DFT results

Within PBEsol, the band of the O-H stretch of OH bonded to Hf (the 2nd highest in wavenumber of 3 such; one mode per cell) at the reacting site before the step Hf-O-H* + Hf(NMe2)4 → Hf-O-Hf(NMe2)3* + HNMe2 (earlier: HfCl4 binds at O-H and loses Cl as HCl, then H2O replaces the grafted group's Cl with OH, releasing HCl (three times)) on alpha-cristobalite SiO₂ (101) surface carrying 4.9 × 10¹⁴ single silanols/cm² (simulation cell of 1.6 nm²) (remark: such values missed their lab check in r2SCAN+rVV10) is found to have a harmonic wavenumber of 3752 cm^-1.

The band of the Si-N stretch of NH bonded to Hf and Si (one mode per cell) at the reacting site after the step N-H* + Hf(NEtMe)4 → N-Hf(NEtMe)3* + HNEtMe on NH₂/NH-terminated β-Si₃N₄(0001) (6.0 NH₂ nm⁻², 6.0 NH nm⁻²) (simulation cell of 1.5 nm²) was studied in r²SCAN+rVV10 (remark: such values missed their lab check in r2SCAN+rVV10; the product may have lower forms), where its harmonic wavenumber equals 886 cm^-1.

Within rev-vdW-DF2, the band of the N-H stretch of NH bonded to three Hf (one mode per cell) at the reacting site after the step N-H* + HfCl4 → N-HfCl3* + HCl on aminated monoclinic HfO₂(001) with 3.8 bridging NH₂ and 3.8 bridging OH per nm² (simulation cell of 1.1 nm²) (remark: such values missed their lab check in r2SCAN+rVV10; the product may have lower forms) is found to have a harmonic wavenumber of 3396 cm^-1.

Mn on Ga's site next to S on N's site in wurtzite GaN (P63mc) (charge 0, Cs symmetry, local vibrational mode: the 2nd highest of 3, in a phonon gap) was studied in PBEsol at r²SCAN's lattice (remark: its lab check passed, but had no case like this), where its harmonic wavenumber equals 395 cm^-1.